DFT results

According to r²SCAN+rVV10, Sn_Se defect in a free-standing InSe monolayer (remark: such values missed their lab check) has a (2+/+) level relative to the valence band maximum of -0.57 eV, a (2+/+) level's depth below the conduction band minimum of 2.64 eV, a position of the +2/+1 defect transition level relative to E_vac of -6.84 eV, a (+/0) level relative to the valence band maximum of 0.19 eV, a (+/0) level's depth below the conduction band minimum of 1.88 eV and a position of the +1/0 defect transition level relative to E_vac of -6.08 eV.